Calculated properties

a-SiO2 (normal density, bond-switching model), reaction Si-O + HCl → Si-Cl + H-O of one molecule with one Si-O bond, via the lowest-energy TS located among the bonds studied by PBE0-D3(BJ) on r2SCAN+rVV10 geometries (remark: barely checked against measurements; the glass is a bond-switching model; probably about 0.2 eV too low, to judge by coupled cluster on molecules; the attacked bond doesn't fully break) => ΔE‡ relative to the molecule's lowest minimum beside the bond 0.62 eV